First-principles data

| Compound | Space group | Theory | Free-carrier plasma frequency ω<sub>p</sub> [eV] |
|---|---|---|---|
| Ge<sub>2</sub>O<sub>6</sub>Sb | P4<sub>2</sub>/mnm | r²SCAN+rVV10, from the optical spectrum | 2.68 |
| ErSSi | P3m1 | r²SCAN, from the optical spectrum | 2.99 |
| Cu<sub>2</sub>O<sub>6</sub>PtSc<sub>3</sub> | P-3m1 | r²SCAN, from the optical spectrum | 2.31 |
| CrB-type GeY | Cmcm | r²SCAN, from the optical spectrum | 3.86 |